First-principles data

compound  system  functional  remark  oxygen-17 quadrupolar coupling C_Q [MHz]
amorphous InGaZnO4  O atom (bonded to 2 In, 1 Ga and 1 Zn; 3.01 Å from the defect) at an O vacancy holding one H (charge -1; as H on metal; the missing O was bonded to 3 In and 1 Ga; nearest metals In at 2.1 Å, In at 2.3 Å, Ga at 2.4 Å, In at 2.6 Å and Ga at 3.7 Å)  HSE06 on r2SCAN geometries  such values missed their lab check; a learned potential made the glass; metals trap two of the electrons, and in HSE06 such forms are almost never as stable as charge +1  -1.52